When a freestanding ZrO2 membrane with (001) faces and 6 cation layers, derived from the monoclinic P21/c polymorph (2×1 lateral cell (54 Å²), no adsorbates, 1 substitutional Al at Zr sites and 1 H_i, dopants in the film centre) is calculated with r²SCAN+rVV10 (remark: not checked against measurements), the mean Δ bond vector, doped vs undoped, cation layer 1 from the surface, symmetrized over both faces is 0.06 Å, the mean Δ bond vector, doped vs undoped, cation layer 2 from the surface, symmetrized over both faces is 0.10 Å and the mean Δ bond vector, doped vs undoped, cation layer 3 from the surface, symmetrized over both faces is 0.14 Å.